Calculated properties

Q: What does DFT (LDA) give for hexagonal ZrWS<sub>2</sub>Te<sub>2</sub> (P-6m2) (+1.5% biaxial strain in the (0001) plane, other dimensions held)?
A: The near-Fermi-level density of states (DOS, window half-width ≈ 0.2 eV) is 0.394 states/eV per atom.

Q: What does RPBE+D3 give for cubic Sr<sub>3</sub>AsCl<sub>3</sub> (Pm-3m)?
A: The electron effective mass m* is 0.44 mₑ.